## NaBeAs [P63/mmc, no. 194]
r2SCAN meta-GGA results
mean Bader atomic volume of sodium: 9.6 Å3
mean Bader atomic volume of beryllium: 3.3 Å3
mean Bader atomic volume of arsenic: 43.2 Å3

## Rb2In7Bi [P-4m2, no. 115]
r2SCAN meta-GGA results
mean Bader atomic volume of rubidium: 28.6 Å3
mean Bader atomic volume of indium: 32.5 Å3
mean Bader atomic volume of bismuth: 38.4 Å3

## C5H4O3N2 [Cmc21, no. 36]
r²SCAN+rVV10 results
mean Bader atomic volume of carbon: 7.1 Å3
mean Bader atomic volume of hydrogen: 3.7 Å3
mean Bader atomic volume of oxygen: 16.8 Å3
mean Bader atomic volume of nitrogen: 12.7 Å3

## SRO [Cmcm, no. 63]
r2SCAN meta-GGA results
mean Bader atomic volume of strontium: 14.7 Å3
mean Bader atomic volume of ruthenium: 11.0 Å3
mean Bader atomic volume of oxygen: 11.7 Å3

## K6MgO4 [P63mc, no. 186]
r2SCAN meta-GGA results
mean Bader atomic volume of potassium: 19.5 Å3
mean Bader atomic volume of magnesium: 5.2 Å3
mean Bader atomic volume of oxygen: 19.9 Å3

## Na5MoO5 [C2/m, no. 12]
r²SCAN+U results
mean Bader atomic volume of sodium: 8.7 Å3
mean Bader atomic volume of molybdenum: 10.0 Å3
mean Bader atomic volume of oxygen: 16.9 Å3

## Ca5AgAu4 [P4/mmm, no. 123]
r2SCAN meta-GGA results
mean Bader atomic volume of calcium: 14.0 Å3
mean Bader atomic volume of silver: 33.4 Å3
mean Bader atomic volume of gold: 33.6 Å3

## Rb2Ce2Se5 [Cmce, no. 64]
r²SCAN+rVV10 results
mean Bader atomic volume of rubidium: 28.4 Å3
mean Bader atomic volume of cerium: 19.2 Å3
mean Bader atomic volume of selenium: 34.0 Å3

## Nb6AuAl [Pm-3, no. 200]
r2SCAN meta-GGA results
mean Bader atomic volume of niobium: 17.1 Å3
mean Bader atomic volume of gold: 22.8 Å3
mean Bader atomic volume of aluminum: 15.2 Å3

## Zr2FeNiSb2 [I-42d, no. 122]
r2SCAN meta-GGA results
mean Bader atomic volume of zirconium: 14.8 Å3
mean Bader atomic volume of iron: 15.6 Å3
mean Bader atomic volume of nickel: 15.9 Å3
mean Bader atomic volume of antimony: 25.9 Å3

## Zr2VPtN [P4/mmm, no. 123]
r2SCAN meta-GGA results
mean Bader atomic volume of zirconium: 13.1 Å3
mean Bader atomic volume of vanadium: 11.8 Å3
mean Bader atomic volume of platinum: 29.0 Å3
mean Bader atomic volume of nitrogen: 11.0 Å3

## Ni3Ti-type TiPt3
r2SCAN meta-GGA results
mean Bader atomic volume of titanium: 8.8 Å3
mean Bader atomic volume of platinum: 17.2 Å3